Simulation summary

BN (F4̄3m), interstitial silicon atom by DD-RSH-CAM -> distance from the Si atom to its nearest neighbour, N (charge +4) 1.63 Å
ScAl₇N₈ (Cm), interstitial silicon atom, atomically ordered alloy by r2SCAN (remark: this charge state isn't settled) -> distance from the Si atom to its nearest neighbour, N (charge +2) 1.72 Å, distance from the Si atom to its nearest neighbour, N (charge -1) 1.74 Å, distance from the Si atom to its nearest neighbour, N (charge -2) 1.81 Å
GaAl₇N₈ (Cm), nitrogen-site silicon, chemically ordered alloy, host site 2a with 3 Al/1 Ga coordination, d_avg = 1.91 Å by DD-RSH-CAM (remark: this charge state isn't settled) -> distance from the Si atom to its nearest neighbour, N (charge +5) 1.82 Å, displacement of the Si atom from the lattice site (charge +5) 1.62 Å, distance from the Si atom to its nearest neighbour, N (charge +3) 1.85 Å, displacement of the Si atom from the lattice site (charge +3) 1.49 Å, distance from the Si atom to its nearest neighbour, Al (charge +2) 2.37 Å, displacement of the Si atom from the lattice site (charge +2) 0.15 Å
InAl₇N₈ (Cm), nitrogen-site silicon, ordered-alloy cell, site 2a, Al coordination number 4, mean interatomic distance to these Al atoms 1.94 Å by DD-RSH-CAM -> distance from the Si atom to its nearest neighbour, N (charge +5) 1.85 Å, displacement of the Si atom from the lattice site (charge +5) 1.63 Å, distance from the Si atom to its nearest neighbour, Al (charge +1) 2.32 Å, displacement of the Si atom from the lattice site (charge +1) 0.17 Å, distance from the Si atom to its nearest neighbour, Al (charge 0) 2.30 Å, displacement of the Si atom from the lattice site (charge 0) 0.15 Å